Simulation summary

1. Si [Fd-3m], Si-site Bi impurity at the 90-degree Shockley partial dislocation, Burgers vector 1/6⟨112⟩, line along ⟨110⟩, glide plane (111), core structure: glide set, with the single-period reconstruction, one defect per 15.4 Å of line: HSE06 on r²SCAN geometries (remark: not checked against measurements) most stable charge state at the dislocation core with the Fermi level at mid-gap 1 e, thermodynamically stable defect charge state in bulk, midgap Fermi level 1 e, +1/0 charge-state transition energy at the dislocation core, referenced to the bulk valence band edge 0.85 eV, 0/-1 charge-state transition energy at the dislocation core, referenced to the bulk valence band edge 0.90 eV
2. SiC [P63mc], B interstitial at the Si-core 90° basal Shockley partial dislocation, 4H polytype, Burgers vector 1/3⟨1-100⟩, line along ⟨11-20⟩, glide plane (0001), core structure: glide set, with the single-period reconstruction, one defect per 12.3 Å of line: HSE06 on r²SCAN geometries (remark: not checked against measurements) most stable charge state at the dislocation core with the Fermi level at mid-gap 1 e, thermodynamically stable defect charge state in bulk, midgap Fermi level 1 e, +1/0 charge-state transition energy at the dislocation core, referenced to the bulk valence band edge 1.59 eV, 0/-1 charge-state transition energy at the dislocation core, referenced to the bulk valence band edge 1.89 eV, Fermi level above the bulk VBM at which the defect in the bulk changes between charge states +3 and +2 1.02 eV, Fermi level above the bulk VBM at which the defect in the bulk changes between charge states +2 and +1 1.48 eV